Computed values

* amorphous HfO2 on monolayer MoS2, O vacancy (charge 0; 1.1 Å into the amorphous HfO2 from the interface; nearest its centre are S at 0.6 Å, Hf at 2.0 Å and Hf at 2.3 Å) in a stack: PBEsol on HSE06+D3(BJ) geometries (remark: atoms' shifts narrowly missed their lab check; one small model of the interface; includes a wider rearrangement of the stack; atoms move off their sites) initial-state O 1s binding-energy shift caused by the defect (one atom 2.9 Å from the defect's centre) 0.05 eV, initial-state O 1s binding-energy shift caused by the defect (one atom 3.0 Å from the defect's centre) -0.11 eV, initial-state O 1s binding-energy shift caused by the defect (one atom 3.2 Å from the defect's centre) -0.02 eV, initial-state O 1s binding-energy shift caused by the defect (mean over 2 atoms 3.5 Å from the defect's centre) 0.06 eV, initial-state O 1s binding-energy shift caused by the defect (one atom 3.7 Å from the defect's centre) 0.10 eV, initial-state S 2p binding-energy shift caused by the defect (one atom 3.7 Å from the defect's centre) 0.01 eV
* cubic barium fluoride in Fm-3m, no. 225, fluorite structure, uniaxial tension along [110], all other stress components relaxed: r²SCAN volume change (at 15% tensile strain) 7.1 %
* the gas-phase ligand exchange SnH2Cl2 + BH3 → SnH3Cl + BH2Cl: PW6B95-D3(BJ)//ωB97X-D3(BJ) (remark: not checked against measurements) activation enthalpy at 298 K (from separated reactants, singlet path) -10.2 kJ/mol
* monoclinic HfO2 in P21/c, Si on Hf's site next to Ti on Hf's site, charge -1, C1 symmetry, local vibrational mode: the 3rd highest of 3, mainly a stretch of O-Si: r²SCAN (remark: its lab check passed, but had no case like this; may lie within the host's longitudinal optical band) harmonic wavenumber 858 cm-1, harmonic wavenumber (³⁰Si in place of ²⁸Si at the defect's Si) 850 cm-1, harmonic wavenumber (¹⁸O in place of ¹⁶O at an O 1.66 Å from the defect's Si) 832 cm-1
* V_O–S complex near the a-HfO2/a-InGa3Zn2O8 interface, depth in a-InGa3Zn2O8 = 0.7 Å, relative to interface 1: HISS (remark: one site in one model; shallow levels aren't counted; includes a wider rearrangement of the stack; a more oxidized form may be more stable) stable charge with the Fermi level at the VBM of amorphous InGa3Zn2O8 6 e
* α-cristobalite SiO2(101) surface with 4.9 single silanol groups per nm², band of the O-H stretch of weakly hydrogen-bonded OH bonded to Si (one mode per cell) at the reacting site before the step O-Hf(C5H5)(OH)2* + H2O → O-Hf(OH)3* + CpH (earlier: HfCp(NMe2)3 binds at O-H and loses NMe2 as HNMe2, then H2O replaces the grafted group's NMe2 with OH, releasing HNMe2 (twice)), 1.6 nm² supercell: rev-vdW-DF2 mean length of the stretching bonds 0.984 Å
* Mg-substituted Pbca Hf0.5Zr0.5O2 (antipolar orthorhombic), Mg/(all cations) = 6.25%, compensating O vacancy site fraction = 3.12%, coherent with the (001) plane of the polar phase at +2% biaxial strain, in its own most stable orientation, one SQS supercell (Hf15Zr15Mg2O62): r²SCAN (remark: not checked against measurements) shortest edge of the pseudocubic cell 4.958 Å, middle edge of the pseudocubic cell 5.157 Å, longest edge of the pseudocubic cell 5.341 Å
* N on Si's site near the interface of pseudomorphic Si0.75Ge0.25 on Si(001), 0.3 Å into Si0.75Ge0.25 from interface 1, local environment 1 Ge + 3 Si: TASK (remark: one site in one model; the same calculation in HSE06 missed its lab check) transition level above valence band of Si0.75Ge0.25 (0/-1) 0.47 eV
* baddeleyite (zirconia), carbon–gallium complex (C_O–Ga_Zr), charge +2, spin 1/2, on the O site with 3 Zr at a mean 2.09 Å, about C1 symmetry, nucleus: O with 1 Ga at 1.93 Å and 3 Zr at 2.14 to 2.29 Å, 3.07 Å from the atom with the most spin: HSE06 net p spin on the atom (in its PAW sphere) 0.011 electrons
* reactant complex of the gas-phase ligand exchange Sc(N(CH3)2)3 + Si2H6 → ScH(N(CH3)2)2 + CH3N(CH3)SiH2SiH3, spin-zero state: ωB97X-D3(BJ) entropy at 298 K and 1 bar relative to the separated reactants -159.6 J/(mol K), Sc-Si distance (additional bond between the two reactants) 3.05 Å, Sc-Si Mayer bond order (additional bond between the two reactants) 0.20, total Hirshfeld charge on the first reactant's atoms -0.12 e
* β-gallium oxide in C2/m, no. 12, zirconium–vacancy complex (Zr_Ga–v_Ga), at Ga sites with 4 O neighbors (average 1.84 Å) and 4 O neighbors (average 1.84 Å), spin moment 2 μB in the 0 charge state and 1 μB in the -1 charge state: r²SCAN (remark: it has rearranged away from the named sites; one charge is never the lowest (negative U); from an extrapolated curve; such barriers missed their lab check, and real ones can be far lower) Marcus capture barrier (electron capture at charge 0) 0.33 eV
* uncovered (111) face of platinum, band of the symmetric Pt-O stretch of O bonded to three Pt (one mode per cell) at the reacting site after the step MoO2Cl2 → MoOCl2* + O*, 1.1 nm² supercell: PBEsol (remark: not checked against measurements; the product may have lower forms) infrared intensity (per cell, field normal to the surface) 1.2 km/mol
* BN in F-43m, C on B's site next to Si on B's site, charge 0, Cs symmetry: PBEsol at r2SCAN's lattice mean distance from C to 3 N neighbours (for the defect's C) 1.494 Å, mean distance from Si to 3 N neighbours (for the defect's Si) 1.702 Å
* Ta-site La in amorphous TaC, mean value over the sites sampled: r²SCAN (remark: not checked against measurements; a learned potential made the glass; only 1 site gave a value; sites were chosen for an easy hop of the host's atom) barrier to hop into a neighbouring Ta vacancy 0.64 eV, activation energy of the vacancy hop relative to Ta's own (barrier difference less binding) -2.56 eV
* nickel, vacancy-assisted diffusion of substitutional manganese on nickel sites, path: the lowest for long-range travel: PBEsol (remark: a rival form or path lies close; the same calculation in RPBE missed its lab check) lowest principal value of the saddle's elastic dipole less the ground state's orientation average (positive if it expands the crystal) -1.3 eV, middle principal value of the saddle's elastic dipole less the ground state's orientation average (positive if it expands the crystal) -0.2 eV, highest principal value of the saddle's elastic dipole less the ground state's orientation average (positive if it expands the crystal) 8.3 eV
* non-crystalline silicon oxycarbide containing 9 atom % C but no H (simulation cell Si42C10O64), reaction Si-C + HCl → Si-Cl + H-C of one molecule with one Si-C bond, at one 1.89 Å bond picked as typical, with the attacked Si bonded to 3 O and 1 C, and the leaving C to 4 Si at angles of 107°, 114° and 117° to the bond, at the transition state: r2SCAN+rVV10 (remark: the glass is a bond-switching model) Bader charge of the attacked Si 3.14 e, Bader charge of the leaving C -2.25 e, Bader charge of the molecule's Cl -0.66 e, Bader charge of the transferred H 0.09 e
* F⁻ attack on a GeH2(SiH3)-OH cluster representing SiGe with Ge–O bond rupture in aqueous medium, with 3 extra explicit water molecules and 1 M etchant, via an associative route: r2SCAN-D4/SMD//B3LYP-D4 (remark: this method missed its lab check) Gibbs energy of the reactant complex relative to the separated reactants (25 °C) 19.3 kJ/mol, Gibbs energy of the intermediate relative to the separated reactants (adduct, 25 °C) 40.2 kJ/mol, Gibbs energy of the product complex relative to the separated reactants (25 °C) 75.4 kJ/mol
* hydroxylated (111) face of MgO carrying 13.1 bridge-bonded OH groups per square nanometer, onto which 1.1 HCl per square nanometer have been adsorbed, surface unit cell of 0.92 nm²: r2SCAN+rVV10 number of broken back bonds in the cell 0
* aluminum nitride, boron–silicon complex (B_Al–Si_Al), charge 0, C1 symmetry, local vibrational mode: the highest of 3, mainly a stretch of N-Si: r²SCAN harmonic wavenumber 966 cm-1, harmonic wavenumber (³⁰Si in place of ²⁸Si at the defect's Si) 959 cm-1, harmonic wavenumber (¹⁵N in place of ¹⁴N at an N 1.69 Å from the defect's Si) 944 cm-1
* the reaction Mo((CH3)3CN)2(N(CH3)2)2* → Mo((CH3)3CN)(N(CH3)2)2* + (CH3)3CN* on Si-terminated Mo5Si3(110): rev-vdW-DF2 (remark: this method missed its lab check) activation barrier from the adsorbed reactant 0.97 eV, energy of the transition state relative to the gas-phase reactant -1.30 eV
* anatase TiO2 with 2 Mg for Ti and 4 Ta for Ti in 12 formula units, lowest arrangement found, stress-free, space group P-1, the ideal anatase cell's axes a ≤ b: LDA (remark: the same calculation in r2SCAN+rVV10 missed its lab check) soft-mode share of the ionic permittivity along c 0.12
* a 2-atom Pt cluster on monolayer 1T-PtSe2, lowest form found, unreacted with the surface: HSE06+D3(BJ)//r2SCAN+rVV10 (remark: the same calculation in r2SCAN+rVV10 missed its lab check; rests on an intact structure that is metastable against reacting with the surface) binding energy per atom against isolated adatoms (positive if bound) 0.35 eV, energy to detach one atom as an isolated adatom 0.70 eV, binding energy per atom against free atoms (positive if bound) 3.27 eV
* orthorhombic rhodium silicide in Pnma, no. 62, chlorine interstitial, Cl kicks out one Si and occupies its site, Cl2 partial pressure of 1 bar, neglecting compound formation: RPBE on rescaled r2SCAN geometries (remark: not checked against measurements) log10 of the solubility in Cl atoms per host atom (100 °C) -74.3, log10 of the solubility in Cl atoms per host atom (400 °C) -43.3, log10 of the solubility in Cl atoms per host atom (800 °C) -28.9
* the reaction CH2* → CH* + H* on Sc/Si-terminated ScSi(010) (axes c < a < b): harmonic transition-state theory on optB88-vdW//rev-vdW-DF2 (remark: the same calculation in rev-vdW-DF2 missed its lab check on barriers) log10 of the forward rate constant in s⁻¹ (200 °C) 4.3, log10 of the forward rate constant in s⁻¹ (300 °C) 5.8, log10 of the forward rate constant in s⁻¹ (400 °C) 6.9, log10 of the backward rate constant in s⁻¹ (300 °C, per site at unit coverages) 3.1
* neutral aqueous hydrolysis of Sn(OH)3–OSn(OH)3 (a cluster mimicking SnO2) at the Sn–O bond, neat H₂O, hydrolytic route, 3 added explicit H₂O: PBE0-D3(BJ)/SMD//B3LYP-D4 (remark: this method missed its lab check; the change with temperature is unreliable; the metal has fewer neighbors than in many solids, so may react far more easily than its film; the metal may hold too few waters; ωB97M-V's barriers on metals are below measured ones; forms with a further bridge, which can be much lower, were left out) log10 of the Eyring rate per bond in s⁻¹ (80 °C, in pure water) 6.2, log10 of the Eyring rate per bond in s⁻¹ (160 °C, in pure water) 7.3
* reaction ZrF4* + Al* → ZrF3* + AlF* on Al-terminated D023-ZrAl3(110): RPBE//rev-vdW-DF2 (remark: the saddle is only one stage's, and another may be higher; DFT didn't follow the whole path) activation barrier from the separately adsorbed reactants 1.25 eV
* polar o-Hf0.5Zr0.5O2 with 12.5% of the cations replaced by Ce, (001) film under +2% biaxial strain, one quasirandom Hf14Zr14Ce4O64 supercell, lowest of the unconstrained polarization-reversal paths found, 32 f.u. reversed: r2SCAN+rVV10 volume per cation site (at the transition state) 35.65 Å³, calculated band gap (at the transition state) 2.28 eV
* (000-1)-oriented 4H-SiC in which every outermost carbon atom carries one hydrogen atom, etch step (*Si)3CH + NF2(g) → (*Si)3C• + NHF2(g) (NF2• taking H), 0.98 nm² supercell: HSE06-D3(BJ)//r2SCAN+rVV10 (remark: not checked against measurements; its electronic state is in doubt; on the hexagonally stacked one of this polytype's two terraces) adsorption energy before reaction (negative if bound) -0.13 eV
* anatase TiO2 in I41/amd, Ge on Ti's site, net spin 1 μB at charge +1 and 0 μB at charge 0: DD-r2SCAN + one-dimensional multiphonon theory with HSE06 coupling (remark: the host also self-traps holes; from an extrapolated curve; such values missed their lab check badly, and real capture can be far faster) direct multiphonon capture cross-section at 300 K (hole capture at charge 0) 1.2e-14 cm²
* Re adatom on bare TaC(100): transition-state theory on RPBE with r2SCAN+rVV10's prefactor (remark: the same calculation in r2SCAN+rVV10 missed its lab check on barriers; functionals disagree on its spin) rate per path of hopping in the easiest direction (25 °C) 2.6e+06 s⁻¹, rate per path of hopping in the easiest direction (100 °C) 3.2e+07 s⁻¹, rate per path of hopping in the easiest direction (250 °C) 5.5e+08 s⁻¹, rate per path of hopping in the easiest direction (400 °C) 2.7e+09 s⁻¹
* Ni adatom on Al(100): r2SCAN+rVV10 (remark: the adatom is metastable, as it's lower once it enters or rearranges the surface) distance to the nearest Al atom (at its lowest site) 2.24 Å, height above the clean surface's outermost atom (at its lowest site) -0.21 Å, magnitude of its Hirshfeld spin moment (at its lowest site) 0.00 μB
* HfZrO4 in Pc, La on Zr's site next to a vacancy of O, polar orthorhombic phase, Hf and Zr in alternate (001) planes, charge 0, spin 1/2, on the O site with 1 Hf and 2 Zr at a mean 2.11 Å, about C1 symmetry, nucleus: O with 2 Zr at 2.11 to 2.34 Å and 2 Hf at 2.16 to 2.20 Å, 2.2 Å from the atom with the most spin: r2SCAN on HSE06 geometries quadrupole coupling eQVzz/h of ¹⁷O -0.89 MHz, net spin on the atom (in its Voronoi cell) 0.081 electrons